Be on Al's site in Al7BN8 (Cm) (an ordered alloy, on the 4b site with 4 N neighbours at a mean 1.90 Å) was studied in r2SCAN, where its Bader charge of the Be atom (defect charge +2) equals 1.73 e, its Bader charge of the Be atom (defect charge +1) equals 1.72 e and its Bader charge of the Be atom (defect charge -1) equals 1.73 e.
a wurtzite-phase ZnO (0001) layer between two grounded Zr-terminated ZrN (111) contacts (single-domain film of 8 cation layers, rocksalt ZrN strained to the film lattice) was studied in PBEsol on r2SCAN+rVV10 geometries (remark: not checked against measurements; an interface reacted; sensitive to the k-mesh; a band edge is near the Fermi level in r2SCAN+rVV10, so carriers may spill into the film), where its out-of-plane electric field in the film (negative if it opposes the polarization) equals -0.2 MV/cm.
Within r2SCAN molecular dynamics, one impact of a neutral 25 eV Ne atom on rearranged form of bare β-Si3N4(0001) (incident along the normal, on a line that passes 1.78 Å from N 0.8 Å below the top and 0.46 Å from Si 1.9 Å below the top, slab at 0 K, at the moment of the greatest force on the projectile) (remark: one trajectory, not a mean) is found to have a force on the projectile of 43.8 eV/Å, a distance from the projectile to the nearest Si atom of 1.23 Å, a depth of the projectile (below the host's highest atom, negative above it) of 0.90 Å and a kinetic energy of the projectile of 6.50 eV.
F on O's site in amorphous In-Ga-Zn oxide (In:Ga:Zn = 2:3:1) (at an O site originally bonded to Ga at 1.87 Å, In at 2.12 Å, In at 2.14 Å) was studied in DD-PBE0 (remark: a learned potential made the glass; not checked against measurements; one site in one model), where its Fermi level, counted upwards from the conduction band minimum, at which the ion takes two electrons and parts into a neutral O vacancy and a distant ion (charge +1) equals -0.04 eV.
Within HSE06, Zr on Si's site next to interstitial Cu in alpha-quartz SiO2 (P3221) (charge +2, spin 1/2, about C1 symmetry, nucleus: Zr with 4 O at 1.88 to 2.06 Å, part of the defect, 3.0 Å from the atom with the most spin) is found to have a net spin on the atom (in its Voronoi cell) of -0.003 electrons, a net s spin on the atom (in its PAW sphere) of -0.001 electrons and a net d spin on the atom (in its PAW sphere) of -0.003 electrons.
An O atom (neighbours Ga at 1.88 Å (which has 4 O), Ga at 1.93 Å (4 O), In at 2.31 Å (6 O); 2.22 Å from the defect) at an O vacancy (charge +2; the missing O was bonded to 1 Ga and 2 Zn; nearest metals Ga at 2.2 Å, Zn at 2.4 Å, Zn at 2.6 Å, Ga at 3.2 Å and Ga at 3.5 Å) in amorphous In-Ga-Zn-O (In:Ga:Zn = 1:4:1) (spectral broadening 1 eV, measured ZnO peak used as the energy calibration standard) was studied in r2SCAN with a full core hole (remark: such values missed their lab check; a learned potential made the glass; includes a lasting rearrangement of the glass), where its onset of the O K-edge absorption (where the cross-section reaches 0.25 Mb) equals 531.68 eV, its centroid of the O K-edge absorption (over 528 to 548 eV) equals 538.75 eV, its peak energy of the O K-edge absorption (1st of 3 peaks) equals 532.9 eV, its peak energy of the O K-edge absorption (2nd of 3 peaks) equals 536.5 eV and its peak energy of the O K-edge absorption (3rd of 3 peaks) equals 541.2 eV.
gaseous RuF2Cl (name: chlorodifluororuthenium) was studied in binary-encounter-Bethe (BEB) theory on G0W0 levels//ωB97X-D3(BJ) (remark: not checked against measurements), where its peak total electron-impact ionization cross section equals 10.8 Å² and its electron energy at the peak of the ionization cross section equals 90 eV.
Within dielectric-dependent r2SCAN hybrid on r2SCAN geometries, Ge on Si's site at the C core of the basal 30° Shockley partial in SiC (P63mc) (4H polytype, Burgers vector 1/3⟨1-100⟩, line along ⟨11-20⟩, glide plane (0001), core structure: glide set, with its core atoms paired along the line, one defect per 12.3 Å of line) (remark: the same calculation in r2SCAN missed its lab check in Si) is found to have a binding energy to the dislocation (positive if they attract, charge 0) of 0.25 eV.
An ordered monolayer of the carboxylic acid C5H10O2 (R-COOH → RCOO* + ½ H2, R = butyl) on clean Al(111) was studied in optB88-vdW on rev-vdW-DF2 geometries (remark: this kind of calculation missed its lab check), where its packing density with the lowest energy per molecule (out of 3.63, 4.15 and 4.84) equals 3.63 molecules/nm².
Within LAK with a full core hole on r2SCAN geometries, an O atom (neighbours Ga at 1.83 Å (which has 4 O), Zn at 1.92 Å (4 O), Zn at 1.98 Å (5 O), Zn at 2.47 Å (5 O)) in amorphous Ga-Zn-O with Ga:Zn = 1:2 (pristine structure from quench run 4, 1 eV line broadening, absolute energy scale set by the measured peak of ZnO) (remark: such values missed their lab check; a learned potential made the glass) is found to have an onset of the O K-edge absorption (where the cross-section reaches 0.25 Mb) of 532.36 eV, a centroid of the O K-edge absorption (over 528 to 548 eV) of 538.70 eV, a peak energy of the O K-edge absorption (1st of 3 peaks) of 535.3 eV, a peak energy of the O K-edge absorption (2nd of 3 peaks) of 537.4 eV and a peak energy of the O K-edge absorption (3rd of 3 peaks) of 544.8 eV.
Within PBEsol on HSE06 geometries, the N_O–N_O pair in hexagonal La2O3 (charge +3, spin 1/2, on the O site with 4 La at a mean 2.39 Å and the O site with 4 La at a mean 2.39 Å, about Ci symmetry, nucleus: O with 6 La at 2.35 to 2.87 Å, 4.58 Å from the atom with the most spin, mean of 2 alike) is found to have an isotropic ¹⁷O hyperfine coupling a of -0.89 MHz, an axial ¹⁷O hyperfine coupling b (A∥ = a + 2b) of -0.82 MHz, a quadrupole coupling eQVzz/h of ¹⁷O of 1.32 MHz and a net spin on the atom (in its Voronoi cell) of 0.004 electrons.
wurtzite GaN co-doped with Ca (16.7% of cation sites) and Zr (16.7% of cation sites) ((0001) film, -2% biaxial strain, Ga32Ca8Zr8N48 SQS cell, homogeneous polarization switching via the h-BN-like structure) was studied in r2SCAN+rVV10 (remark: not checked against measurements), where its switching barrier equals 407.3 meV per formula unit, its energy of the reversed state relative to the start, with the dopants left in place equals -3.0 meV per formula unit and its spontaneous polarization (half the charge switched along c) equals 123.3 μC/cm².
a ferroelectric Pca2_1 Hf0.5Zr0.5O2(001) film sandwiched between Ti-terminated TiN(111) electrodes under short-circuit conditions (8 cation planes thick, ordered alloy, rock-salt TiN strained to fit the film, abrupt single-domain model, polarization counted from cubic fluorite, with Sc in place of all the outermost cations and 1/2 O removed for each outermost cation at its top interface, polarized away from the top interface) was studied in r2SCAN+rVV10 (remark: not checked against measurements; the film became distorted at an interface; the reference film became distorted at an interface), where its shift of the top interface's electron barrier from the stoichiometric interface's equals 1.04 eV.
interstitial O near the interface of amorphous Al2O3 on amorphous InGa3Zn2O8 (2.2 Å into the amorphous InGa3Zn2O8 from interface 1, bonded to 1 Al + 1 In + 1 Zn at charge +2, bonded to 2 Al + 1 Ga + 1 Zn at charge -2) was studied in HSE06 (remark: one site in one model; the glass itself may hold the carrier; includes a wider rearrangement of the stack; the defect moves or rebonds away from this site; not converged with the cell's size; its depth differs with its charge; this method missed its lab check; includes rebonding), where its mass-weighted displacement ΔQ between the charge states (0/-2) equals 28.5 amu^½ Å.
the aqueous cleavage of the Si-N bond of SiCl(OH)2-NHSiH3 (a cluster model of nitride with leftover Cl) by OH⁻ with N(CH3)4⁺ (3 extra explicit H2O, [preassociated etchant] = 1 M, associative mechanism) was studied in ωB97M-V/SMD//B3LYP-D4 (remark: this method missed its lab check), where its Gibbs energy of the product complex relative to the separated reactants (25 °C) equals -57.5 kJ/mol.
Within r2SCAN, an In atom (bonded to 5 O; 3.82 Å from the defect) at an O vacancy (charge 0; the missing O was bonded to 2 In and 2 Zn; nearest metals In at 1.9 Å, In at 1.9 Å, Zn at 2.2 Å, Zn at 2.3 Å and Ga at 3.4 Å) in amorphous InGaZnO4 generated with a cooling rate of 3 K/ps (remark: not checked against measurements; a learned potential made the glass; with the core hole its sign may differ) is found to have an initial-state In 1s binding-energy shift (relative to its element's mean in the defect-free film) of 0.04 eV and an initial-state In 1s binding-energy shift (relative to the same atom without the defect) of 0.25 eV.
Within ωB97M-V/SMD//B3LYP-D4 with 12 explicit outer waters, [ScBr(H2O)5]2+ in water (octahedrally coordinated, singlet spin state) (remark: a species may have a lower form) is found to have a total intrinsic atomic orbital charge on the outer waters of 0.85 e.
the reaction Al(iPr-amd)I* → AlI* + iPr-amd* on Al-terminated NiAl(100) (iPr-amd: N,N'-diisopropylacetamidinate) was studied in harmonic transition-state theory on r2SCAN+rVV10//rev-vdW-DF2 (remark: the same calculation in rev-vdW-DF2 missed its lab check on barriers; DFT didn't follow the whole path), where its log10 of the forward rate constant in s⁻¹ (200 °C) equals 1.5, its log10 of the forward rate constant in s⁻¹ (300 °C) equals 3.5, its log10 of the forward rate constant in s⁻¹ (400 °C) equals 4.9 and its log10 of the backward rate constant in s⁻¹ (300 °C, per site at unit coverages) equals -1.1.
Within rev-vdW-DF2, Al(acac)Cl adsorbed on Al/Cu-terminated η2-CuAl(001) (axes b < c < a) (acac: acetylacetonate) (remark: this method missed its lab check) is found to have a formation energy (against Al(s), CH4(g), H2O(g), HCl(g) and H2(g)) of 0.25 eV.
The Mn_Ga–F_i pair in wurtzite GaN (charge 0, spin 3/2, about Cs symmetry, nucleus: Ga with 4 N at 1.93 to 1.96 Å, 3.19 Å from the atom with the most spin, mean of 2 alike) was studied in PBEsol on HSE06 geometries, where its quadrupole coupling eQVzz/h of ⁶⁹Ga equals 6.70 MHz and its net spin on the atom (in its Voronoi cell) equals 0.005 electrons.
Within HSE06, the Se_Si–Ni_i pair in diamond cubic Si (Fd-3m, #227) (ground-state configuration in each charge state) is found to have a relaxation volume (charge +1, Fermi level at the valence band top) of 10.1 Å³, a relaxation volume (charge +1, Fermi level at the conduction band bottom) of 7.2 Å³, a slope of the formation energy with tensile biaxial strain in the (001) plane (charge +1, Fermi level at the valence band top, minimum over orientations) of -100 meV/%, a slope of the formation energy with tensile biaxial strain in the (001) plane (charge +1, Fermi level at the valence band top, maximum over orientations) of -33 meV/%, a slope of the formation energy with tensile strain under uniaxial stress along [110] (charge +1, Fermi level at the valence band top, minimum over orientations) of -49 meV/% and a slope of the formation energy with tensile strain under uniaxial stress along [110] (charge +1, Fermi level at the valence band top, maximum over orientations) of -1 meV/%.
Within r2SCAN, GaSb (F-43m) (in tension along [221], other stresses relaxed) is found to have a transverse strain (perpendicular to the load and to [1-10], at 15% tensile strain) of -5.0 %, a transverse strain (perpendicular to the load and to [1-10], at 17.5% tensile strain) of -5.9 %, a transverse strain (perpendicular to the load and to [1-10], at 20% tensile strain) of -6.9 %, a transverse strain (perpendicular to the load and to [1-10], at 21.2% tensile strain) of -7.6 % and a transverse strain (perpendicular to the load and to [1-10], at 22.5% tensile strain) of -7.0 %.
Within RPBE on rescaled rev-vdW-DF2 geometries, a single Ta-for-Ti substitution 4.2 Å deep in the Si-terminated C49-TiSi2(021) slab (axis setting a < c < b) (remark: the same calculation in rev-vdW-DF2 missed its lab check on pure metals; the real surface would probably be partly covered by its own adatoms) is found to have a substitution energy (Ta taken from solid Ta, Ti returned to solid Ti) of 0.46 eV and a segregation energy (from the like site 4.5 Å deep, negative if this site is favored) of -0.07 eV.
Within PBEsol, the band of the rock of CH2 bonded to C and three Mo (one mode per cell) at the reacting site after the step Et* → CH2=CH2* + H* (earlier: Et is adsorbed alone) on clean Mo(110) (cell covering 1.1 square nanometres) (remark: not checked against measurements; the product may have lower forms) is found to have an infrared intensity (per cell, field normal to the surface) of 0.2 km/mol.
migration of tin in the plane of the coincidence interface between Rh(111) and the Ti-terminated (111) face of TiN (16:13 coincidence cell, rotation angle 13.9°, TiN strained by -0.4% and -0.4%) was studied in r2SCAN (remark: this method missed its lab check; an idealized interface; metastable, as the host can rebuild around the defect), where its activation energy including any defect formation (along [-101]) equals 3.12 eV, its activation energy including any defect formation (along [1-21]) equals 3.12 eV, its activation energy in the easiest direction minus the bulk's equals -0.30 eV and its activation energy in the easiest direction minus the bulk's, plus the segregation energy equals -0.50 eV.
An O atom (bonded to 1 O at 1.44 Å and 2 Hf at 2.14 Å; 2.5 Å from the defect's centre; 1.0 Å into the amorphous HfO2 from the interface) at interstitial O (charge 0; 0.7 Å into the amorphous SiO2 from the interface) in a stack of amorphous HfO2 on amorphous SiO2 was studied in HSE06 ΔSCF (remark: atoms' shifts narrowly missed their lab check; one small model of the interface; includes a wider rearrangement of the stack; atoms move off their sites), where its core-level O 1s binding-energy shift (relative to the mean line inside the amorphous HfO2 without the defect) equals 2.58 eV.
Within DD-r2SCAN, the Si_Hf–W_Hf pair in monoclinic HfO2 (P21/c, #14) (N↑ − N↓ equivalent to 1 μB at q = +1 and 2 μB at q = 0, higher-lying local minimum at q = +1) (remark: the carrier changes its orbital on the way; such barriers missed their lab check, and real ones can be far lower) is found to have a classical capture barrier from the configuration-coordinate curves (electron capture at charge +1) of 1.04 eV and a Marcus capture barrier (electron capture at charge +1) of 1.02 eV.
Within r2SCAN-D4/SMD//B3LYP-D4, the aqueous cleavage of the Si-N bond of Si(SiH3)(NH2)2-NHSiH3 (a cluster model of silicon-rich nitride) by HF with H3O⁺ (3 extra explicit H2O, [preassociated etchant] = 1 M, associative mechanism) (remark: this method missed its lab check) is found to have a Gibbs energy of the first transition state relative to the separated reactants (Si-O forms, 25 °C) of -13.0 kJ/mol, a Gibbs energy of the first intermediate relative to the separated reactants (adduct, 25 °C) of -40.0 kJ/mol and a Gibbs energy of the third transition state relative to the separated reactants (Si-F forms and 2 H transfers, 25 °C) of -45.2 kJ/mol.
Within r2SCAN+rVV10//rev-vdW-DF2, the reaction Me-amd* → CH3CNCH3* + CH3N* on Al/Cu-terminated θ-CuAl2(101) (Me-amd: N,N'-dimethylacetamidinate) (remark: the same calculation in rev-vdW-DF2 missed its lab check) is found to have an activation barrier from the adsorbed reactant of 1.15 eV.
An O atom (bonded to 1 Ga and 3 Zn at 1.82 to 2.23 Å) in amorphous In-Ga-Zn oxide (In:Ga:Zn = 2:1:3) (defect-free, quenched sample 5) was studied in r2SCAN (remark: such values missed their lab check; a learned potential made the glass), where its quadrupole coupling C_Q of ¹⁷O equals -2.45 MHz and its field-gradient asymmetry η equals 0.36.
the protonolysis reaction Al(C2H5)2(OH)(g) + H2O(g) → Al(C2H5)(OH)2(g) + C2H6(g) was studied in transition-state theory with Eckart tunneling on ωB97M-V//ωB97X-D3(BJ) (remark: this method missed its lab check on rates; overstated, as the saddle lies below the reactants), where its log10 of the rate constant in cm³ molecule⁻¹ s⁻¹ (100 °C, high-pressure limit) equals -12.8, its log10 of the rate constant in cm³ molecule⁻¹ s⁻¹ (200 °C, high-pressure limit) equals -13.0, its log10 of the rate constant in cm³ molecule⁻¹ s⁻¹ (300 °C, high-pressure limit) equals -13.1 and its log10 of the rate constant in cm³ molecule⁻¹ s⁻¹ (400 °C, high-pressure limit) equals -13.1.
Within binary-encounter-Bethe (BEB) theory on G0W0 levels//ωB97X-D3(BJ), gaseous MoO2Cl(NMe2) (name: chloro(dimethylamido)dioxomolybdenum) (remark: not checked against measurements) is found to have a peak total electron-impact ionization cross section of 18.7 Å² and an electron energy at the peak of the ionization cross section of 81 eV.